formula & symmetry & case & functional & remark & initial-state ΔBE(In 3d) vs. defect-free crystal (single atom at r = 4.1 Å from defect center) [eV] \\
\hline
bixbyite In2O3 & Ia-3 & Ga on In's site next to interstitial O, charge 0, on the In site with 6 O at 2.13 to 2.23 Å & r2SCAN & such values missed their lab check, which had only other elements & -0.14 \\